DFT results

amorphous In-Ga-Zn oxide (In:Ga:Zn = 4:1:1), O atom (bonded to 2 In and 1 Zn; 2.89 Å from the defect) at an O vacancy (charge +2; the missing O was bonded to 3 In and 1 Zn; nearest metals In at 2.4 Å, In at 2.4 Å, In at 2.5 Å, Zn at 2.5 Å and Zn at 3.2 Å)
functional: r²SCAN
remark: such values missed their lab check; a learned potential made the glass
NQCC C_Q for ¹⁷O: 5.72 MHz
asymmetry η<sub>Q</sub> of the quadrupole coupling tensor: 0.42

TaF<sub>5</sub> adsorbed on H-terminated Si(100)-(2×1) with one H per dimer atom, non-dissociative adsorption, θ = 0.85 nm⁻²
functional: r2SCAN+rVV10
remark: not checked against measurements; counts from the monomer, though the vapour can be largely dimers
adsorption energy, negative when adsorption is favourable: -0.59 eV